Calculated properties

OPb, 2D slab, biaxial in-plane strain ε = -2%
functional: PBE
electron affinity (EA): 1.95 eV

AlAsGaSb in R3m, #160
functional: PBE+D3(BJ)
E_form: -0.22 eV atom⁻¹

Fe8O16VZn3 in P-4m2, #115
functional: PBE+U
E_form: -1.77 eV atom⁻¹

O3SnZn in R32, #155, (0001)-plane biaxial strain: -2.4%
functional: PBE
average volume per atom: 11.6 Å³ per atom